Simulation summary

Q: What does r²SCAN give for the interface between LaSi and Si(110), with Pd segregated at the interface?
A: The specific interfacial energy is 0.04 J m⁻².

Q: What does r²SCAN give for the interface between Eu and BAs(001)?
A: The specific interfacial energy is -2.44 J m⁻².

Q: What does r2SCAN+rVV10 give for Cu(100) with a HfC(100) overlayer?
A: The work of separation W<sub>sep</sub> is 2.34 J m⁻², the minimum interfacial distance is 2.02 angstrom and the V<sub>CPD</sub> is -0.71 eV.

Q: What does r2SCAN+rVV10 with HSE06 band edges give for monolayer PdSe2 on W(110) (remark: the sheet didn't stay whole; this method failed a lab check: a barrier's change between two contacts, against spectra)?
A: The E<sub>c</sub> − E<sub>F</sub> at the interface is 1.171 eV and the E<sub>F</sub> − E<sub>v</sub> at the interface is 1.074 eV.